First-principles data

GdCuO2 (P6_3/mmc, no. 194), -2% isotropic strain within the (0001) plane by MACE-MPA-0 (machine-learned potential) (remark: without LO-TO splitting) => highest optical phonon frequency at Γ 697 cm^-1